RhCl(CO)2 adsorbed on Si-terminated MnP-type RhSi(011) (axes b < a < c) by RPBE//rev-vdW-DF2 (remark: the same calculation in rev-vdW-DF2 missed its lab check) → adsorption energy E$_{ads}$ (negative = bound) -2.00 eV, formation energy (reference states: Rh(s), CH$_4$(g), H$_2$O(g), HCl(g), H$_2$(g)) 2.64 eV
N on O's site in amorphous InGaZnO4, at an O site originally bonded to Ga at 1.85 Å, Ga at 1.86 Å, Zn at 2.11 Å, Fermi level at the conduction band minimum, against ½N2 and ½O2 by HISS (remark: a learned potential made the glass; not checked against measurements, and a related check on crystals missed; one site in one model; includes a lasting rearrangement of the glass) → formation energy in charge state +1 5.71 eV
substitutional Mg on the Al site at the 180° domain wall lying in the (10-10) plane of wurtzite AlN, zigzag wall with the IDB* structure, biaxial strain ⊥ c = +4%, q = -1, wall area 94 Å²/defect, wall planarity enforced during motion by r2SCAN on r2SCAN+rVV10 geometries (remark: not checked against measurements) → barrier to domain-wall motion in the defect-free reference, same wall area 2.039 eV
monoclinic HfO$_2$ by DFT (r2SCAN) → 5th shortest Hf–O interatomic distance 2.15 Å, Hf–O stretching force constant for the 5th nearest O atom 3.6 eV/Å², 6th shortest Hf–O interatomic distance 2.22 Å, Hf–O stretching force constant for the 6th nearest O atom 0.2 eV/Å², 7th shortest Hf–O interatomic distance 2.24 Å, Hf–O stretching force constant for the 7th nearest O atom 1.1 eV/Å²
HfZrO$_4$ (Pc), point defect Mg$_{\mathrm{Hf}}$, polar orthorhombic phase, Hf and Zr in alternate (001) planes, charge -1, spin 1/2, about C1 symmetry, nucleus: O with 2 Zr at 2.05 to 2.14 Å and 1 Hf at 2.14 Å, 2.79 Å from the atom with the most spin by hybrid DFT (HSE06) → ¹⁷O isotropic hyperfine coupling constant -5.26 MHz, A$_{dip}$(¹⁷O) (A∥ = A$_{iso}$ + 2A_dip) -4.04 MHz, ¹⁷O quadrupole coupling constant 2.23 MHz, EFG asymmetry parameter η 0.73, net spin within the atom's Voronoi cell 0.021 electrons, l = 0 projected spin population in the atom's PAW sphere 0.001 electrons
Si-N hydrolysis in Si(OH)$_3$-NH$_2$ (SiN cluster model, aqueous, ethylenediamine-assisted), 3 additional explicit H₂O, etchant at 1 mol L⁻¹, associative reaction path by r2SCAN-D4/SMD//B3LYP-D4 (remark: this method missed its lab check; ωB97M-V's Si-N barriers are far below those from measured etch rates) → ΔG‡ at 25 °C (maximum rise in G from the reactants or any prior minimum) 34.8 kJ mol⁻¹, decadic logarithm of the Eyring–Polanyi rate per bond in s⁻¹ at 25 °C with etchant at 1 mol dm⁻³ 6.7
IrHCl₂ + H⁺ + 2e⁻ channel in the electron ionization of gas-phase IrH₂Cl₂ by ωB97M-V//ωB97X-D3(BJ) (remark: not checked against measurements) → thermodynamic threshold (T = 0 K) 16.16 eV
dissociation of adsorbed SiH$_3$CH$_3$ into adsorbed CH$_3$ and SiH$_3$ on the Si-terminated (112) surface of tetragonal WSi$_2$ by optB88-vdW//rev-vdW-DF2 (remark: not checked against measurements) → ΔE of reaction with adsorbates at infinite separation -1.17 eV
the reaction Ta(NH3)Cl4* → Ta(HCl)(NH2)Cl3* on N-terminated ε-TaN(10-11) by harmonic transition-state theory on optB88-vdW//rev-vdW-DF2 (remark: the same calculation in rev-vdW-DF2 missed its lab check on barriers; only an estimate, as no saddle converged; further bonds break past the saddle) → log10 k$_{fwd}$ (s⁻¹) at 200 °C -4.1, log10 k$_{fwd}$ (s⁻¹) at 300 °C -0.9, log10 k$_{fwd}$ (s⁻¹) at 400 °C 1.4, log10(k_−1/s⁻¹), reverse step, T = 300 °C 6.4
bcc W, point defect Re$_{\mathrm{W}}$ by DFT (r2SCAN) (remark: the same calculation in PBEsol missed its lab check) → isotropic elastic dipole (positive for lattice expansion) -2.2 eV
pair of neutral Cd and Ba atoms in vacuum, lowest-energy electronic solution found, vs. two non-interacting atoms by scalar-relativistic PBE0 (remark: not checked against measurements) → pair interaction energy at an interatomic distance of 1.4 Å 57.56 eV, pair interaction energy at an interatomic distance of 1.5 Å 40.16 eV, pair interaction energy at an interatomic distance of 1.6 Å 28.37 eV, pair interaction energy at an interatomic distance of 1.8 Å 14.64 eV, pair interaction energy at an interatomic distance of 2 Å 7.871 eV, pair interaction energy at an interatomic distance of 2.2 Å 4.396 eV
oxygen-deficient Zn-doped rutile TiO$_2$ (1 Ti-site Zn and 1 O vacancy in 8 f.u.), lowest-energy configuration found, relaxed at zero stress, space group Cm, ideal rutile axes a ≤ b, single domain, clamped, 0 K by r2SCAN+rVV10 with PBEsol's Born charges and ε∞ (remark: this method missed its lab check; the cell is polar, so this may be a frozen ferroelectric's response; undoped rutile TiO2 comes out much too soft) → lowest principal value of the static dielectric constant κ 56.4, intermediate principal static dielectric constant 66.6, highest principal value of the static permittivity tensor 95.9